Simulation summary

DFT-LDA gives Pb5SrSi2Cl4 (C2/m) (remark: doubtful: it includes the strain energy of another functional's geometry) an energy of mixing from Sr3SiCl2 and Pb3SiCl2 in the Immm structure of -67.39 meV/atom.